First-principles data

Compound  Space group  Theory  Bulk modulus B [GPa]
TaRu<sub>16</sub>Si<sub>15</sub>  Fm-3m, No. 225  DFT (r2SCAN)  279
SrMnVO5  C2/c  r²SCAN+U  99
Ti<sub>3</sub>VMn<sub>2</sub>C  F-43m, No. 216  DFT (r2SCAN)  118
Sc<sub>2</sub>Ge<sub>2</sub>TeF<sub>13</sub>  P-1, No. 2  r²SCAN+rVV10  47